First-principles data

HSE06 run on C₂N₄Ti₃V₃ [P3m1] finished: electronic density of states near the Fermi level (within about 0.4 eV) = 0.317 states/eV per atom
Stillinger-Weber (force field) run on Cd₂Hg₂SeTe₃ [R3m] (remark: without LO-TO splitting) finished: highest phonon wavenumber at q = 0 (without LO–TO splitting) = 236 cm^-1